Computed values

La2AuCu (Pmn21), (110) surface, d_slab = 7.9 Å; r2SCAN; density of states within about 0.2 eV of the Fermi energy 0.910 states/eV per atom
Co2AgAl4 (R3m), (11-20) surface, d_slab = 5.6 Å; WC; density of states within about 0.2 eV of the Fermi energy 0.803 states/eV per atom; spin polarization P close to the Fermi level -39.18 %; largest local magnetic moment (spin contribution) 1.497 Bohr magnetons
Y6RuGa2 (P-62m), (10-10) surface, d_slab = 13.4 Å; r2SCAN; density of states within about 0.2 eV of the Fermi energy 1.000 states/eV per atom
Rh2ZnGe (P4/mmm), (110) surface, d_slab = 6.4 Å; PBEsol; density of states within about 0.2 eV of the Fermi energy 0.504 states/eV per atom
Sc5Se4S (Immm), (010) surface, d_slab = 8.0 Å; HSE12s; density of states within about 0.2 eV of the Fermi energy 0.455 states/eV per atom
SrIrGaO6 (P312); PBEsol; density of states within about 0.2 eV of the Fermi energy 0.686 states/eV per atom; G_VRH 38.96 GPa; Hill Young's modulus EH 103.2 GPa; C11 194.3 GPa; C12 103.8 GPa; C13 61.36 GPa
PdNiZnIn (F-43m), (110) surface, 8.7 Å film; GAM; density of states within about 0.2 eV of the Fermi energy 0.568 states/eV per atom
Fe6PtPdNi2 (P4mm); PBEsol; density of states within about 0.2 eV of the Fermi energy 0.802 states/eV per atom; spin polarization P close to the Fermi level -44.32 %; largest local magnetic moment (spin contribution) 2.850 Bohr magnetons